Calculated properties

aqueous cleavage of the Al-F bond of [AlF(H2O)4-F]⁺ by F⁻, 3 further explicit waters, etchant at 1 mol/L, a path on which the metal first binds the new group; r2SCAN-D4/SMD//B3LYP-D4 (remark: this method missed its lab check); Gibbs energy of the reactant complex relative to the separated reactants (25 °C) -27.7 kJ/mol; Gibbs energy of the first transition state relative to the separated reactants (Al-F forms, 25 °C) 11.4 kJ/mol; Gibbs energy of the intermediate relative to the separated reactants (with the bond whole and a new group other than water on the metal, 25 °C) -46.4 kJ/mol; Gibbs energy of the second transition state relative to the separated reactants (Al-F breaks, 25 °C) 11.7 kJ/mol; Gibbs energy of the product complex relative to the separated reactants (25 °C) -28.1 kJ/mol
As substituting for Si at the (131) twin boundary in C54 TiSi2, substituting for Si 1.1 Å from the boundary plane, one solute atom per 0.73 nm², with a the shortest axis and c the longest; DFT-r2SCAN (remark: not checked against measurements); segregation energy from a substitutional site in bulk TiSi2 (negative if bound) 0.05 eV
bare non-crystalline InGaZnO4, Si atom (in a molecule with no bond to the surface; bonded to 3 H and Si; one of 2 alike) of intact adsorbed Si2H6, coverage 0.86 per nm²; r2SCAN ΔSCF on r2SCAN+rVV10 geometries (remark: not checked against measurements; one small patch, and a learned potential made the glass; at best metastable, as a reacted form is lower); core-level Si 2p3/2 binding-energy shift (relative to Si bonded to 3 H and Si in gaseous Si2H6) -0.65 eV; initial-state part of the Si 2p3/2 shift (relative to Si bonded to 3 H and Si in gaseous Si2H6) 0.67 eV; final-state (screening) part of the Si 2p3/2 shift (relative to Si bonded to 3 H and Si in gaseous Si2H6) -1.32 eV
pristine rhodium (111) substrate, Co atom (in C2CoNO3; bonded to N and 2 C, and to 3 Rh of the surface) of reacted Co(CO)3(NO) (split into C2CoNO3 (on Rh) and CO (on Rh)), coverage 1.01 per nm²; r2SCAN ΔSCF on r2SCAN+rVV10 geometries (remark: not checked against measurements; other products may be lower; less sure for a transition metal in a compound); core-level Co 2p3/2 binding-energy shift (relative to Co bonded to N and 3 C in gaseous Co(CO)3(NO), after adding the adsorbate-free surface's work function) -3.58 eV; initial-state part of the Co 2p3/2 shift (relative to Co bonded to N and 3 C in gaseous Co(CO)3(NO), after adding the adsorbate-free surface's work function) -0.79 eV; final-state (screening) part of the Co 2p3/2 shift (relative to Co bonded to N and 3 C in gaseous Co(CO)3(NO), after adding the adsorbate-free surface's work function) -2.79 eV
surface step cyclo[CH(SiH)CHCHCHCH]* → cyclo[CH(Si)CHCHCHCH]* + H* on the Ni-terminated δ-Ni2Si(100) surface, axes b < a < c; harmonic transition-state theory on rev-vdW-DF2 (remark: this method missed its lab check on barriers); log10 of the forward rate constant in s⁻¹ (200 °C) 13.0; log10 of the forward rate constant in s⁻¹ (300 °C) 13.1; log10 of the forward rate constant in s⁻¹ (400 °C) 13.1; log10 of the backward rate constant in s⁻¹ (300 °C, per site at unit coverages) 11.4
GaN, substitutional Li impurity at the Ga site, net spin 1 μB at charge -1 and 0 μB at charge -2; DFT-HSE06 (remark: the carrier changes its orbital on the way; from an extrapolated curve; such barriers missed their lab check, and real ones can be far lower); classical capture barrier from the configuration-coordinate curves (hole capture at charge -2) 0.16 eV
gaseous PMe2⁺, cation of: dimethylphosphorus; ωB97M-V//ωB97X-D3(BJ); ground-state spin multiplicity 1
Si-Si bond cleavage in SiH2(SiH3)-SiH3 (a cluster model of silicon) by HF2⁻ in aqueous solution, 3 further explicit waters, etchant at 1 mol/L, associative path; ωB97M-V/SMD//B3LYP-D4 (remark: this method missed its lab check); Gibbs energy of the product complex relative to the separated reactants (25 °C) -66.2 kJ/mol
4H-SiC, C interstitial, 4H polytype, charge 0, Cs symmetry, local vibrational mode: the 3rd highest of 4, mostly of atoms other than the defect's C; RPBE at r2SCAN's lattice (remark: the ground state's spin is unsure); harmonic wavenumber 1006 cm-1
InP, interstitial Si atom; r2SCAN+rVV10 with HSE06 band edges (remark: a lower state may be missing; the guest may have taken a host atom's site); transition level above valence band (+2/0) 1.22 eV; transition level below conduction band (+2/0) 0.19 eV
Zn/Nb-substituted SrTiO3 in the perovskite structure (1 Ti-site Zn and 2 Ti-site Nb per 8 f.u.), lowest arrangement found, stress-free, space group P1, pseudocubic axes a ≤ b ≤ c; r2SCAN+rVV10 (remark: not checked against measurements; functionals give different space groups; omits the quantum motion that keeps real SrTiO3 non-polar; includes local shifts around the defects); mean polar displacement of Ti along a 0.027 Å; mean polar displacement of Ti along b 0.022 Å; mean polar displacement of Ti along c 0.052 Å
a-HfO2 slab with 6.7 surface OH per nm², reaction Hf(NMe2)4 → HfC8H24N4(H)* (in which the surface's O-H bond parts, with what it took from the surface in brackets; Hf(NMe2)4 = tetrakis(dimethylamido)hafnium) at a full inhibitor layer of pivalic acid (bound by tBuCOOH + OH* → C5H9O2* + H2O; 3.3 per nm²), less one molecule per cell,, 1.19 nm² cell, gas at 10 Pa; transition-state theory on HSE06-D3(BJ)//r2SCAN+rVV10 (remark: not checked against measurements; an unconfirmed saddle; one patch of a glass that a learned potential made; with estimated vibrations); log10 of the rate constant of the reaction from the adsorbed state in s⁻¹ (250 °C) 2.1
subsurface interstitial O under the Al/Ir-terminated IrAl(110) surface, 2.0 O atoms/nm², most stable site up to 2.15 Å deep; rev-vdW-DF2; height of O above the clean surface's top atoms -1.54 Å; distance from O to the nearest Al 1.81 Å; distance from O to the nearest Ir 2.05 Å; Bader charge of O -1.34 e
XeF2 adsorbed on dried amorphous SiO2, with strained, exposed Si and 1.4 free OH per nm², coverage 0.69 per nm², reacted: split into XeF (on O) and F (on Si), 1 Xe-F bond opened; HSE06-D3//r2SCAN+rVV10 (remark: the same calculation in r2SCAN+rVV10 missed its lab check; one small patch, and a learned potential made the glass; the surface is metastable, as it has a lower form; other products may be lower); reactive adsorption energy from the gas (negative if exothermic) -3.42 eV
Ta (space group Im-3m), ledge along [1-10] on the (110)-oriented surface, unreconstructed, one layer high, from the vicinal (7 7 -2) surface with terraces 11.5 Å wide; DFT-PBEsol (remark: the same calculation in r2SCAN+rVV10 missed its lab check); step formation energy per period 916 meV; step formation energy per length 197.3 meV/Å
diamond-cubic Ge (space group Fd-3m), Br on Ge's site; DFT-HSE06 (remark: a charge may not be stable; this method missed its lab check); highest stable charge 2 e; lowest stable charge -1 e
a-In–Ga–Zn–O with cation ratio In:Ga:Zn = 2:1:2, O atom (bonded to 1 Ga and 3 Zn; 3.01 Å from the defect) at interstitial H (charge +1; as a hydroxyl; nearest metals Ga at 2.3 Å, Ga at 2.5 Å, Zn at 2.7 Å, Ga at 3.3 Å and In at 3.3 Å); DFT-r2SCAN (remark: not checked against measurements; a learned potential made the glass; includes a lasting rearrangement of the glass; without the cell's charged background, about 0.2 eV higher per unit of positive charge; with the core hole its sign may differ); initial-state O 1s binding-energy shift (relative to its element's mean in the defect-free film) -0.04 eV; initial-state O 1s binding-energy shift (relative to the same atom without the defect) 0.18 eV
clean (111) surface of copper, reaction HfCl4 → HfCl3* + Cl* at a full inhibitor layer of iodoethane (bound by EtI → C2H5* + I*; 2.7 per nm²), less one molecule per cell,, 1.48 nm² cell, gas at 10 Pa; transition-state theory on rev-vdW-DF2//r2SCAN+rVV10 (remark: not checked against measurements; the product can fall back, so it assumes a further step that takes 1 s; with estimated vibrations); log10 of the net rate per site in s⁻¹, ignoring competing reactions (150 °C) -3.8; log10 of the net rate per site in s⁻¹, ignoring competing reactions (250 °C) -5.4; log10 of the net rate per site in s⁻¹, ignoring competing reactions (350 °C) -6.5
Cl-terminated Si(100)-(2×1), one Cl per surface dimer atom, reaction Mo(CO)6 → Mo(CO)5* + CO, 1.18 nm² cell, gas at 10 Pa; transition-state theory on optB88-vdW//r2SCAN+rVV10 (remark: r2SCAN+rVV10 missed its lab check on sticking probabilities); Arrhenius activation energy of the reaction from the adsorbed state (250 °C) 1.45 eV; log10 of the rate constant of the reaction from the adsorbed state in s⁻¹ (250 °C) -0.5; log10 of the reverse rate constant in s⁻¹ (250 °C) 7.4; log10 of the reaction probability per collision (250 °C) -13.8
Zn in place of one Cu atom 3.5 Å below the Al-terminated θ-CuAl2(001) surface; RPBE on rescaled rev-vdW-DF2 geometries (remark: the same calculation in rev-vdW-DF2 missed its lab check on pure metals); substitution energy (Zn taken from solid Zn, Cu returned to solid Cu) 0.65 eV
a-Al2O3 slab with 7.2 surface OH per nm², reaction Mo(CO)6 → Mo(CO)5* + CO at a full inhibitor layer of benzotriazole (bound by benzotriazole + OH* → C6H4N3* + H2O; 3.6 per nm²), 1.11 nm² cell; optB88-vdW//r2SCAN+rVV10 (remark: not checked against measurements; from a constrained structure, not a true saddle; one patch of a glass that a learned potential made; the slab has a lower form); transition-state energy (relative to the separated reactants) 5.24 eV; activation barrier (from the adsorbed state) 5.99 eV
the gas-phase dissociative electron attachment e⁻ + SiHEt3 → SiHEt2 + C2H5⁻; CCSD(T)//ωB97X-D3(BJ) (remark: not checked against measurements); thermochemical threshold energy at 0 K 3.94 eV
isolated slab with 5 metal-atom layers built from bulk antipolar Pbca ZrO2 in the (211) orientation, indexed on a 10.1 × 5.3 × 5.1 Å cell, at +3% biaxial strain, bare; one-shot HSE06 on r2SCAN+rVV10 orbitals and geometries (remark: not checked against measurements; the k-mesh can miss a band edge); ionisation energy (mean of both faces) 7.68 eV; electron affinity (mean of both faces) 2.20 eV; theoretical band gap (counting any surface states) 5.5 eV
alpha-Ta2C; optB88-vdW//rev-vdW-DF2 (remark: not checked against measurements); harmonic free energy of formation at 200 °C -0.611 eV/atom; harmonic free energy of formation at 300 °C -0.606 eV/atom; harmonic free energy of formation at 400 °C -0.601 eV/atom
the reaction Ru(cymene)* → Ru* + cymene* on Ru(10-15), cymene: p-cymene; rev-vdW-DF2 (remark: this method puts whole depositions too far uphill); reaction energy (each species adsorbed separately) 0.21 eV
Nb-doped 2H-WSe2 (P63/mmc, 12.5% of W sites substituted, 2.0×10²¹ cm⁻³), bulk layered crystal, periodic array of neutral dopants, at the undoped r2SCAN+rVV10 lattice, no spin-orbit coupling; TASK on r2SCAN+rVV10 geometries (remark: not checked against measurements); Fermi level below the valence band edge (undoped host with as many holes in rigid bands) 0.460 eV; density of states at the Fermi level (undoped host with as many holes in rigid bands) 1.1e+22 per eV per cm³
ML NbOCl2 (structure type: NbOI2), at -2% strain along the halogen-bridged axis with the other axis held, in a form with the cell's two metals shifted opposite ways, on the polar form's lattice; r2SCAN+rVV10 (remark: not checked against measurements); energy relative to the polar form 11.10 meV per 8-atom cell
InF3(01-12) slab, reaction In* + 3 F* + PMe3(g) → In vacancy + InF3(PMe3)(g) at a top In atom (originally bonded to 6 F), 1.17 nm² cell; r2SCAN+rVV10 (remark: not checked against measurements); overall reaction energy per atom removed 3.33 eV
CH3N4⁺(aq), singlet, protonated at ring N ×2; ligand, in any protonation state: tetrazolate; ωB97M-V/SMD//B3LYP-D4 with 12 explicit outer waters; mean total intrinsic atomic orbital charge on the outer waters 0.29 e
OH-covered wurtzite CoO(0001) (5.7 bridging OH/nm²) as a model for the native oxide on Co, reaction Ru(EtCp)2 → C14H17Ru* + H* (by C-H scission, and then H2O leaves to the gas; Ru(EtCp)2 = bis(ethylcyclopentadienyl)ruthenium) at a full inhibitor layer of acetylacetone (enol) (bound by Hacac + OH* → C5H7O2* + H2O; 2.8 per nm²), 1.40 nm² cell; optB88-vdW//r2SCAN+rVV10 (remark: not checked against measurements; from a constrained structure, not a true saddle; other bonds change too; the highest top is that of the by-product's leaving; the true top may be higher; this method nearly closes the oxide's gap); transition-state energy (relative to the separated reactants) 2.13 eV; activation barrier (from the adsorbed state) 3.14 eV; energy of an earlier top, at which the bonds change (relative to the separated reactants) 1.45 eV
Ce-doped wurtzite Zn0.67Mg0.33O with Ce on 4.17% of cation sites and charge-compensating vacancies on 4.17% of cation sites, stress-free, one quasi-random Zn28Mg16Ce2O48 cell; DFT-r2SCAN (remark: not checked against measurements); electromechanical coupling kt² 12.8 %
Na and Ga co-doped wurtzite ZnO (25% and 25% of cation sites, respectively), stress-free, one quasi-random Zn24Na12Ga12O48 cell; DFT-r2SCAN (remark: not checked against measurements); lattice constant a 3.311 Å; lattice constant c 5.249 Å